Computed values

gas-phase ligand exchange Rh(acac)(cod) + AlH(CH3)2 → RhH(cod) + Al(acac)(CH3)2, acac: acetylacetonate, cod: 1,5-cyclooctadiene
functional: ωB97X-D3(BJ)
reacting Rh-O bond length in reactant 1: 2.05 angstrom
Mayer bond order (MBO) of the reactive Rh–O bond in the first reactant: 0.70
Hirshfeld atomic charge on rhodium in reactant 1: 0.34 e
second reactant's reacting Al–H bond length: 1.59 angstrom
Mayer bond order in reactant 2 of the Al–H bond involved in the reaction: 0.94
Hirshfeld charge on Al in the second reactant: 0.55 e